r²SCAN predicts that Ga$_2$Al$_3$O$_8$ [#12] has a mean Ga on-site force constant of 300 N/m, a mean Al on-site force constant of 270 N/m and a mean O on-site force constant of 263 N/m.
r2SCAN+rVV10 gives CsAu3S2 [P-3m1] a mean Cs on-site force constant of 22 N/m, a mean Au on-site force constant of 121 N/m and a mean S on-site force constant of 164 N/m.
r2SCAN+rVV10 predicts that Ba$_3$SnP$_3$ [#14] has a mean Ba on-site force constant of 56 N/m, a mean Sn on-site force constant of 162 N/m and a mean P on-site force constant of 86 N/m.
r2SCAN+rVV10 predicts that BiAl2Te4 [P4/nnc] has a mean Bi on-site force constant of 74 N/m, a mean Al on-site force constant of 131 N/m and a mean Te on-site force constant of 101 N/m.